formula & space group & case & theory & remark & change in unrelaxed cleavage energy per Zr atom with respect to the pristine crystal [eV] & σ_max of the rigid traction–separation curve (estimated at the r²SCAN peak position) [GPa] & relative shift of the maximum traction from the pure-crystal value, estimated at the opening of maximum traction in r2SCAN [%] \\
\hline
TiN & Fm-3m & cleavage through a sheet of Zr on Ti sites in the (100) plane, 2.79 Zr per nm² or 1 per 4 primitive cells of the plane, neutral cell, cut between atomic planes 2.12 Å apart, with Ti and N outermost on both sides & r2SCAN+rVV10 on r2SCAN geometries & not checked against measurements & -0.54 & 31.6 & -6.9 \\